{"compound": "Al2 Ga1 O6 Sc1", "space_group": "R3, no. 146", "method": "MACE-MPA-0 (machine-learned potential)", "E_form [eV atom⁻¹]": -3.0}
{"compound": "TiRu3Al6", "space_group": "Amm2", "method": "r2SCAN", "E_form [eV atom⁻¹]": -0.6}
{"compound": "Pd1 Ru1 Si6 Ti1", "space_group": "P3m1, no. 156", "method": "LDA", "E_form [eV atom⁻¹]": -0.3}
{"compound": "Sb3 Sc1 Se1 Te5", "space_group": "Cm, no. 8", "method": "MACE-MPA-0+D3(BJ) (machine-learned potential)", "remark": "doubtful: it relaxed to a cell whose proportions differ from the given one's by over 8%", "E_form [eV atom⁻¹]": -0.4}
{"compound": "Hf2 Rh1 V1", "space_group": "P4/mmm, no. 123", "method": "MACE-MPA-0 (machine-learned potential)", "E_form [eV atom⁻¹]": -0.4}
{"compound": "Ga3 N5 Y2", "space_group": "I4/mmm, no. 139", "method": "PBE", "E_form [eV atom⁻¹]": -0.8}
{"compound": "Cd1 Mg1 Te4 Zn2", "space_group": "Pm, no. 6", "method": "PBEsol", "E_form [eV atom⁻¹]": -0.5}
{"compound": "Pb6 S2 Se3 Te1", "space_group": "P2, no. 3", "method": "PBE", "remark": "doubtful: it includes the strain energy of another functional's geometry", "E_form [eV atom⁻¹]": -0.5}
{"compound": "Au2 In3 Pd1", "space_group": "R3m, no. 160", "method": "PBE", "E_form [eV atom⁻¹]": -0.2}
{"compound": "CuPt-ordered In2PAs", "method": "PBEsol", "E_form [eV atom⁻¹]": -0.2}
{"compound": "Al2 Ga1 In1 N3 Sb1", "space_group": "P1, no. 1", "method": "vdW-DF-cx", "remark": "doubtful: it includes the strain energy of another functional's geometry", "E_form [eV atom⁻¹]": -0.5}
{"compound": "Nb2TiVO8", "space_group": "Cm", "method": "PBEsol", "E_form [eV atom⁻¹]": -2.7}
{"compound": "Hf1 Mo1 N3 Ti1", "space_group": "Imm2, no. 44", "method": "vdW-DF-C09", "E_form [eV atom⁻¹]": -1.7}
{"compound": "BiMnO3", "space_group": "R3m", "method": "LDA", "remark": "doubtful: it includes the strain energy of another functional's geometry", "E_form [eV atom⁻¹]": -1.6}
{"compound": "Ge2 In2 Te5", "space_group": "P-3m1, no. 164", "method": "rVV10", "E_form [eV atom⁻¹]": -0.2}
{"compound": "TmFeSb3", "space_group": "Pbcm", "method": "PBE", "E_form [eV atom⁻¹]": -0.4}
{"compound": "Co4 Ni1 Si4 V3", "space_group": "Pm, no. 6", "method": "PET-OMat-S (machine-learned potential)", "E_form [eV atom⁻¹]": -0.5}
{"compound": "IrAuGe2", "space_group": "Pmn21", "method": "r2SCAN", "remark": "doubtful: it includes the strain energy of another functional's geometry", "E_form [eV atom⁻¹]": -0.1}
{"compound": "Cd2 Sn1 Te3", "space_group": "I4/mmm, no. 139", "method": "PBE", "E_form [eV atom⁻¹]": -0.3}
{"compound": "S5 Ta2", "space_group": "Cmmm, no. 65", "method": "PBEsol", "E_form [eV atom⁻¹]": -0.7}
{"compound": "B4 Fe1 Pt3", "space_group": "Pm, no. 6", "method": "PET-OMat-S (machine-learned potential)", "E_form [eV atom⁻¹]": 0.0}
{"compound": "titanium orthosilicate", "space_group": "P2, no. 3", "method": "MACE-MPA-0 (machine-learned potential)", "E_form [eV atom⁻¹]": -3.0}
{"compound": "Al3 B1 C3", "space_group": "P63/mmc, no. 194", "method": "PBE", "remark": "doubtful: it includes the strain energy of another functional's geometry", "E_form [eV atom⁻¹]": 0.7}
{"compound": "magnesium germanium nitride", "space_group": "P3m1, no. 156", "method": "r2SCAN", "remark": "doubtful: it includes the strain energy of another functional's geometry", "E_form [eV atom⁻¹]": -0.5}
{"compound": "Ga1 In2 N7 Sc4", "space_group": "Imm2, no. 44", "method": "PBE", "E_form [eV atom⁻¹]": -0.9}
{"compound": "K2 O3 V1", "space_group": "Cmcm, no. 63", "method": "PBE+U", "E_form [eV atom⁻¹]": -2.3}
{"compound": "Cr1 Cu1 Ge1 O4", "space_group": "P6222, no. 180", "method": "PBE+U", "E_form [eV atom⁻¹]": -1.6}
{"compound": "Pt1 S2 Se2 Zr1", "space_group": "P-3m1, no. 164", "method": "rev-vdW-DF2", "E_form [eV atom⁻¹]": -1.0}
{"compound": "Au2 Bi4 Lu1 Y1", "space_group": "P4mm, no. 99", "method": "PBEsol", "E_form [eV atom⁻¹]": -0.5}
{"compound": "Ba1 N1 O2 Ta1", "space_group": "P4/mmm, no. 123", "method": "SevenNet-l3i5 (machine-learned potential)", "E_form [eV atom⁻¹]": -2.3}
{"compound": "Ga1 Mo4 Se8", "space_group": "F-43m, no. 216", "method": "PBE", "remark": "doubtful: it includes the strain energy of another functional's geometry", "E_form [eV atom⁻¹]": -0.6}
{"compound": "Co3 Cu3 V2", "space_group": "C2/m, no. 12", "method": "RPBE", "remark": "doubtful: it includes the strain energy of another functional's geometry", "E_form [eV atom⁻¹]": 0.1}